Compound, Space group, System, Theory, Remark, Energy relative to the Fm-3m order [meV/atom]
Ti₂CaBaO₆, P4/mmm, P4/mmm order with 67% unlike pairs, PBE0, doubtful: it includes the strain energy of another functional's geometry, -7.392
SnAg₂Li, Pm3̄m, -, PBE+D3, doubtful: it includes the strain energy of another functional's geometry, 46.05
BaPbSn2O6, P4/mmm, P4/mmm order with 33% unlike pairs, DFT (PBE), -, 1.731
Ni2MnIn, P4/mmm, -, DFT (PBEsol), doubtful: it includes the strain energy of another functional's geometry, 27.18
Mo₃Ta, Pmma, -, AM05, doubtful: it includes the strain energy of another functional's geometry, 18.32
Ti₂SrBaO₆, P4/mmm, P4/mmm order with 33% unlike pairs, DFT (LDA), doubtful: it includes the strain energy of another functional's geometry, -7.488
Cs2LiLaCl6, P4/mmm, P4/mmm order with 67% unlike pairs, rSCAN, doubtful: it includes the strain energy of another functional's geometry, 53.88
InLiCs₂Br₆, P4/mmm, P4/mmm order with 67% unlike pairs, DFT (PBEsol), -, 22.07
AgCs₂SbCl₆, P4/mmm, P4/mmm order with 33% unlike pairs, hybrid DFT (HSE06), doubtful: it includes the strain energy of another functional's geometry, 56.28
YNaCs₂Cl₆, P4/mmm, P4/mmm order with 33% unlike pairs, rSCAN, doubtful: it includes the strain energy of another functional's geometry, 75.82
ScBa₂SbO₆, P4/mmm, P4/mmm order with 67% unlike pairs, DFT (r2SCAN), -, 37.26
YAgCs₂Br₆, P4/mmm, P4/mmm order with 33% unlike pairs, DFT (PBEsol), -, 46.18
Ba2FeMoO6, P4/mmm, P4/mmm order with 33% unlike pairs, SevenNet-0 (machine-learned potential), -, 48.61
PbSnBa₂O₆, P4/mmm, P4/mmm order with 33% unlike pairs, hybrid DFT (HSE06), doubtful: it includes the strain energy of another functional's geometry, 10.74
AlAg₂Li, P4/mmm, P4/mmm order with 33% unlike pairs, DFT (LDA), doubtful: it includes the strain energy of another functional's geometry, 82.52
Sr₂MgTeO₆, P4/mmm, P4/mmm order with 33% unlike pairs, r²SCAN+D4+SOC, -, 252.2
SnTiSr₂O₆, P4/mmm, P4/mmm order with 33% unlike pairs, DFT (PBEsol), -, 11.67
BiNaCs₂I₆, P4/mmm, P4/mmm order with 67% unlike pairs, hybrid DFT (HSE06), doubtful: it includes the strain energy of another functional's geometry, 57.28
Pb2TiSnO6, P4/mmm, P4/mmm order with 67% unlike pairs, DFT (PBE), -, 8.360
Ni2AuSn, P4/mmm, -, DFT (PBEsol), doubtful: it includes the strain energy of another functional's geometry, 17.64
Ti6AgAu, P4/mmm, P4/mmm order with 33% unlike pairs, EAM (force field), -, 1.187
Cs2PbSnBr6, P4/mmm, P4/mmm order with 33% unlike pairs, DFT (PBEsol), -, 0.574
AgYCs₂Cl₆, P4/mmm, P4/mmm order with 67% unlike pairs, optB88-vdW, doubtful: it includes the strain energy of another functional's geometry, 27.75
TiHfSr₂O₆, P4/mmm, P4/mmm order with 67% unlike pairs, PET-MAD-S 1.6 (machine-learned potential), -, 10.52